## MgIn2Se4 (space group I-4)
DFT-r2SCAN results
net magnetization: 0.0 Bohr magnetons per atom

## Li$_4$NH (space group No. 88)
DFT-r2SCAN results
volumetric mass density: 1.24 g/cm^3
energy relative to competing phases: -3 meV per atom
cohesive energy: 2.70 eV atom⁻¹

## CoB$_2$ (space group No. 11)
DFT-r2SCAN results
shear modulus: 165 GPa
Young's modulus E: 411 GPa

## Be$_4$ON$_2$ (space group No. 160), beryllium-site lanthanum
the study of a defect in HSE06 (with r2SCAN+rVV10's lattice and size correction) results
E$_C$ − E$_D$ for La (HSE06): 0.90 eV
defect acceptor ionization energy E$_A$ − E$_V$ calculated with HSE06: 4.89 eV
deepest defect level from the nearest band edge (HSE06): 0.90 eV

## (11$\bar{2}$3)-oriented AlCrO$_3$ surface (space group No. 155)
DFT-r2SCAN results
surface energy: 2.1 J/m2

## Ge$_2$NbN$_4$ (space group No. 194)
DFT-r2SCAN results
remark: the magnetic order is undecided
maximum local magnetic moment: 0.38 μ_B
magnetic polarization J: 0.13 T
modulus of the electron spin polarization P(E$_F$): 68 %
energy by which FM order is favored over the best competing order: 1 meV per magnetic atom

## Ba$_3$Ga$_2$C$_{12}$ (space group No. 187)
r2SCAN+rVV10 results
net magnetization: 0.0 Bohr magnetons per atom

## (100)-oriented Na$_4$(BH$_4$)$_3$Br surface (space group No. 121)
r2SCAN+rVV10 results
electron affinity E$_{ea}$ calculated with a semilocal XC functional: 0.44 eV
ionization potential (semilocal DFT): 7.00 eV

## β-SiB$_3$, hydrogen in an interstitial position
r2SCAN, against HSE06's band edges results
donor ionization energy: 0.51 eV
acceptor level above the VBM: 1.67 eV
deepest defect energy level (above the VBM or below the CBM, whichever is closer): 0.51 eV
E$_f$(H_i⁺, E$_F$ = E$_{VBM}$): 0.32 eV

## ZrIrAs (space group No. 62), hydrogen in an interstitial position
DFT-r2SCAN results
ΔM$_{tot}$ of the cell on adding one H atom: 0.00 μ_B

## Ba$_4$La$_4$Cu$_4$Ti$_4$O$_{23}$ (space group No. 123)
r2SCAN+U results
mean atomic volume: 13 Å³/atom

## cubic RbNbO$_3$
r2SCAN+rVV10 results
volumetric mass density: 5.74 g/cm^3
energy relative to competing phases: 17 meV per atom
cohesive energy: 5.98 eV atom⁻¹

## NaAlSi$_2$C$_3$ (space group No. 131)
DFT-HSE06 results
theoretical minimum direct band gap: 1.64 eV

## CuTi19N20 (space group Imma)
DFT-r2SCAN results
mean atomic volume: 9 Å³/atom

## NiPt$_2$Sn$_3$ (space group No. 194)
DFT-r2SCAN results
volumetric mass density: 11.62 g/cm^3
energy relative to competing phases: -3 meV per atom
cohesive energy: 4.79 eV atom⁻¹
N(E$_F$): 0.38 per eV per atom

## V$_3$(PO$_4$)$_2$ (space group No. 14), neutral vacancy on the vanadium sublattice, V-rich
r2SCAN+U results
defect formation enthalpy ΔH$_f$: 1.8 eV

## NiCo3Sn6Te6 (space group R-3)
DFT-r2SCAN results
shear modulus: 43 GPa
Young's modulus E: 108 GPa

## BaYThSnNS (space group P4/nmm)
r2SCAN+rVV10 results
compression modulus: 66 GPa

## (010)-oriented RbPaBr$_6$ surface (space group No. 166)
HSE06, as a correction to r2SCAN+rVV10 results
ionization energy (HSE06): 7.61 eV
HSE06 electron affinity: 4.46 eV

## Ni$_{12}$Zn$_4$C$_3$ (space group No. 229)
DFT-r2SCAN results
mean atomic volume: 10 Å³/atom

## Ba11Ca7B12N24 (space group C2/m), (100) surface
r2SCAN+rVV10 results
surface energy: 1.2 J/m2

## HgAl$_2$Se$_2$ (space group No. 164)
DFT-HSE06 results
theoretical minimum direct band gap: 1.32 eV
theoretical E$_g$ (with SOC): 0.67 eV

## SnWO$_4$ (space group No. 15)
DFT-r2SCAN results
net magnetization: 0.0 Bohr magnetons per atom

## Zr$_{36}$Ga$_{18}$N$_{19}$ (space group No. 187)
DFT-r2SCAN results
net magnetization: 0.0 Bohr magnetons per atom

## (3$\bar{2}$$\bar{1}$2)-oriented SnGe$_6$ surface (space group No. 148)
r2SCAN+rVV10 results
surface energy: 1.1 J/m2

## Ca9Ge2S8 (space group P2), (20-1) surface
DFT-r2SCAN results
surface energy: 0.4 J/m2

## ordered RbTe$_{0.5}$S$_{0.5}$ (space group No. 160)
r2SCAN+rVV10 results
volumetric mass density: 3.51 g/cm^3
energy relative to competing phases: 93 meV per atom
cohesive energy: 2.80 eV atom⁻¹

## TaPd10Cu4 (space group Immm)
DFT-r2SCAN results
volumetric mass density: 11.68 g/cm^3
energy relative to competing phases: 21 meV per atom
cohesive energy: 4.52 eV atom⁻¹
N(E$_F$): 0.33 per eV per atom

## BSe (space group No. 166)
HSE06+D3 results
theoretical bandgap energy: 2.4 eV

## La$_7$Tl (space group No. 225)
DFT-r2SCAN results
volumetric mass density: 7.16 g/cm^3
cohesive energy: 3.82 eV atom⁻¹
N(E$_F$): 1.24 per eV per atom

## Li3In17N18 (space group Cm)
r2SCANh results
net magnetization: 0.0 Bohr magnetons per atom

## FeNi2Pd3 (space group Cmmm), (010) surface
DFT-r2SCAN results
E$_{vac}$ − E$_F$: 4.7 eV